Simulation summary

Formula, Symmetry, Case, Theory, Ionisation energy [eV]
CsBrF(001) slab, "I4/mmm, No. 139", "terminated by F over Cs, from the bulk band edges", r2SCAN+rVV10, 5.44